Q: What does DFT (r2SCAN) give for an H on metal at interstitial H (charge -1) in a-In-Zn-O (cation ratio In:Zn = 1:1) (remark: such values missed their lab check, which had only other elements; a learned potential made the glass; some sites may ionize in a larger cell; some sites aren't minima in HSE06; some sites include a lasting rearrangement of the glass; most sites probably have a lower form)?
A: The site-averaged ²H NMR quadrupolar coupling magnitude C_Q (29 sites) is 0.055 MHz, the minimum magnitude of the ²H quadrupolar coupling constant C_Q over 29 sites is 0.030 MHz, the max abs(C_Q) for ²H over 29 sites is 0.094 MHz, the SD (1σ) of abs(C_Q) for ²H over 29 sites is 0.016 MHz, the mean absolute value of C_Q(H-2) over the 4 sites bonded to 1 In is 0.049 MHz and the mean absolute value of C_Q(H-2) over the 5 sites bonded to 2 In is 0.053 MHz.